[r²SCAN + SOC] tetragonal magnesium palladium phosphide MgPd5P (space group P4/mmm) (remark: not checked against measurements): resistivity–mean free path product for transport along a, constant-λ approximation = 22.0 ×10⁻¹⁶ Ω m², resistivity–mean free path product for transport along c, constant-λ approximation = 14.0 ×10⁻¹⁶ Ω m², direction-averaged ρ₀λ product (constant mean free path approximation) = 18.5 ×10⁻¹⁶ Ω m²
[B2GP-PLYP-D3(BJ)//ωB97X-D3(BJ)] gas-phase dissociative electron attachment e⁻ + Si(CH2tBu)(OMe)3 → Si(CH2tBu)(OMe)2⁻ + OCH3 (remark: not checked against measurements): minimum energy thermochemically required for the reaction at 0 K = 4.09 eV
[r²SCAN+rVV10//rev-vdW-DF2] Al(ads) on CoAl(110), mixed Al–Co termination, slab area 0.91 × 10⁻¹⁴ cm² per cell (remark: not checked against measurements; the slab's lower magnetic state isn't used): adlayer formation energy per adsorbate at 1.1/nm², with bulk Al as the reference state = -0.54 eV, adlayer formation energy per adsorbate at 4.4/nm², with bulk Al as the reference state = -0.57 eV, adlayer formation energy per adsorbate at 6.6/nm², with bulk Al as the reference state = -0.60 eV, adlayer formation energy per adsorbate at 8.8/nm², with bulk Al as the reference state = -0.58 eV, adlayer formation energy per adsorbate at 11.0/nm², with bulk Al as the reference state = -0.59 eV, adlayer formation energy per adsorbate at 13.2/nm², with bulk Al as the reference state = -0.57 eV
[rev-vdW-DF2//r²SCAN+rVV10] wurtzite-phase ZnO(0001) ALD starting surface with 5.6 bridging hydroxyls (OH) per nm², reaction O-H* + SiH3(NiPr2) → O-SiH3* + HNiPr2 (first ligand exchange), slab model with a 1.08 nm² lateral cell (remark: not checked against measurements; the polar slab has an unscreened field): overall reaction energy, from separated reactants to separated products = -0.14 eV, overall reaction energy at the best site found, separated reactants to separated products = -0.89 eV, reaction energy excluding product desorption (separated reactants to adsorbed products) = -1.12 eV, energy cost of desorbing the gaseous product from the surface = 0.98 eV
[r²SCAN+rVV10] polar orthorhombic (Pca21) HfO2 with Ba on 3.12% of the cation sites and compensating vacancies on 1.56% of the O sites, (001) layer biaxially strained by +3%, one Hf31BaO63 quasirandom cell, no configurational averaging: average dynamical charge of Ba, Born (transverse) = 2.82 e, average dynamical charge of Hf, Born (transverse) = 5.18 e, average dynamical charge of O, Born (transverse) = -2.59 e
[r²SCAN+rVV10] polar orthorhombic (Pca21) Hf0.5Zr0.5O2 with Gd on 6.25% of the cation sites and compensating vacancies on 1.56% of the O sites, (111) thin film under -2% epitaxial strain, equal biaxial, one Hf15Zr15Gd2O63 SQS supercell, single-domain, Cartesian 1 along the longest lattice vector of the polar cell, 3 along +P with fluorite as the zero of polarization: clamped-ion term e33^(0) = 0.61 C m⁻², ion-relaxation contribution to e33 = -2.53 C m⁻², elastic stiffness coefficient C33, clamped-ion contribution = 451 GPa
[ωB97M-V//ωB97X-D3(BJ)] gas-phase reaction e + AsO2Br → AsO2 + Br⁺ + 2e (remark: not checked against measurements): minimum energy thermochemically required for the reaction at 0 K = 13.69 eV
[DD-RSH-CAM] zinc-blende GeSi (space group F-43m), interstitial Cr (remark: a lower state may be missing; a less sure level; may be too deep; less sure for a partly filled d or f shell; this method missed its lab check): (0/1+) defect level above the top of the valence band = 0.98 eV, donor ionization energy (0/1+) = 0.03 eV
[BEEF-vdW + harmonic transition-state theory on rescaled rev-vdW-DF2 geometries and vibrations] fluorine ingress at the stepped (321) face of molybdenum, F coverage 1.8 atoms/nm², from the most stable surface site to the most stable subsurface site up to 2.15 Å deep (remark: not checked against measurements): log₁₀ k (T = 200 °C, k in s⁻¹) = -49.9, log₁₀ k (T = 300 °C, k in s⁻¹) = -39.1, log₁₀ k (T = 400 °C, k in s⁻¹) = -31.4
[r²SCAN-D4//ωB97X-D3(BJ)] intermediate complex on the reactant side of the transition state for the gas-phase insertion AlH(CH3)2 + SiH2 → AlH(SiH2CH3)(CH3), spin singlet (remark: not checked against measurements): enthalpy at 298 K with respect to the infinitely separated reactants = -204.6 kJ mol⁻¹
[DFT (PBEsol)] rhombohedral nickel gold silicide Ni3AuSi6 (space group R-3m), r2SCAN-optimized geometry: ballistic-limit conductance per cross-sectional area, current crossing the (0001) plane = 0.241 ×10¹⁵ S/m², ballistic-limit conductance per cross-sectional area, current crossing the (10-10) plane = 0.535 ×10¹⁵ S/m², ballistic-limit conductance per cross-sectional area, current crossing the (11-20) plane = 0.512 ×10¹⁵ S/m², ballistic-limit conductance per cross-sectional area, current crossing the (10-11) plane = 0.533 ×10¹⁵ S/m²
[r²SCAN+rVV10] Zr(0001) substrate with a pseudomorphic Zn coating, 3 ML coverage (remark: the slab's magnetism may be an artefact): work function Φ = 3.90 eV, d_min(first layer–Zr_sub) = 2.91 Å, absolute Hirshfeld spin moment per atom of the top layer = 0.00 μ_B
[a collision-limit estimate on ωB97M(2)//PBE0-D3(BJ)] gas-phase reaction POCl3 → POCl2 + Cl (remark: not checked against measurements): log10 of the upper limit to the high-pressure-limit rate constant (s⁻¹) at 200 °C = -21.9, log10 of the upper limit to the high-pressure-limit rate constant (s⁻¹) at 300 °C = -15.0, log10 of the upper limit to the high-pressure-limit rate constant (s⁻¹) at 400 °C = -10.1
[RPBE on r²SCAN geometries] Ti5Si3 (space group P63/mcm), dissolved Ni, rich limits set by the pure elements or spontaneous vacancies, ignoring other compounds (remark: not checked against measurements; a lower electronic state may exist): equilibrium Ea for interstitial diffusion from the ground-state site, Ti-rich = 1.18 eV, equilibrium Ea for interstitial diffusion from the ground-state site, Si-rich = 1.06 eV
[optB88-vdW//rev-vdW-DF2] the reaction SiH2(CH3)2* → SiH(CH3)2* + H* on Cu(111) (remark: not checked against measurements): surface reaction energy ΔE, each adsorbate in its own cell = -0.33 eV
[ωB97M-V//ωB97X-D3(BJ)] gas-phase dissociation Ru(EtCp)Me⁺ → Ru(EtCp) + CH3⁺ (remark: not checked against measurements): D(0 K) = 5.95 eV
[scalar-relativistic r²SCAN] bromine–rubidium neutral-atom pair in isolation, lowest unrestricted SCF solution located: ⟨S**2⟩ at r = 0.3 Å = 0.00, ⟨S**2⟩ at r = 0.35 Å = 0.00, ⟨S**2⟩ at r = 0.4 Å = 0.63, ⟨S**2⟩ at r = 0.45 Å = 0.00, ⟨S**2⟩ at r = 0.5 Å = 0.00, ⟨S**2⟩ at r = 0.6 Å = 2.00
[BEEF-vdW on rescaled rev-vdW-DF2 geometries] one Mo atom filling a single Si vacancy 0.6 Å beneath the Co/Si-terminated (100) facet of CoSi (remark: the same calculation in rev-vdW-DF2 missed its lab check on pure metals): E_seg (vs. equivalent site 4.4 Å deep, negative when this site is preferred) = -0.48 eV
[scalar-relativistic ωB97M-V] an isolated pair of neutral Mg and Re atoms, lowest electronic state found, head-on collision, by centre-of-mass energy (remark: not checked against measurements): turning-point distance for a collision energy of 300 eV = 0.770 Å, turning-point distance for a collision energy of 1000 eV = 0.543 Å, turning-point distance for a collision energy of 3000 eV = 0.3755 Å
[HSE06-D3(BJ)//r²SCAN+rVV10] OH-terminated amorphous SiO2 (4.1 OH nm⁻²), MoCl5 adsorbed on a full inhibitor layer of (tert-butyl)(dimethylamino)dimethylsilane (bound by SiMe2(tBu)(NMe2) + H* → SiC6H15* + C2H7N; 2.1 per nm²), less one molecule per cell,, 1.45 nm² of surface per supercell (remark: not checked against measurements; one patch of a glass that a learned potential made; the slab has a lower form): molecular E_ads, negative for exothermic adsorption = -0.87 eV
[ωB97M-V with measured sublimation enthalpies] W(CH3)6(g) → W(s) + 6 CH3(g) (remark: this method missed its lab check): enthalpy of reaction at 298 K = 6.30 eV
[r²SCAN+rVV10] stepped Si(001)-(2×1) with rebonded SB steps, H-terminated except at the reaction site, reaction C2H2(g) → C2H2* (addition to dangling bonds; one C atom bonds to each site) at the two atoms of the upper terrace's last dimer (bare Si and bare Si), slab model with a 4.73 nm² lateral cell (remark: this method missed its lab check on barriers): activation barrier relative to the adsorbed state = 0.05 eV, saddle-point energy relative to the separated reactants = -0.77 eV, Ea,rev = 2.33 eV, energetic span of the reaction path (largest rise from any state to a later one) = 0.05 eV
[PBE0-D3(BJ)/SMD//B3LYP-D4 with no outer waters] aqueous conversion of [MnF2(H2O)4] (octahedral, sextet) to [MnF2(H2O)3] (trigonal bipyramidal, sextet), balancing H2O in the liquid state (remark: not checked against measurements): standard Gibbs free energy change at 25 °C = -5.8 kJ mol⁻¹
[r²SCAN-D4//ωB97X-D3(BJ)] NH2⁻ formation from gaseous Y(NH2)2 by electron-induced ion-pair dissociation, leaving Y(NH2)⁺ (remark: not checked against measurements): minimum energy thermochemically required for the reaction at 0 K = 9.02 eV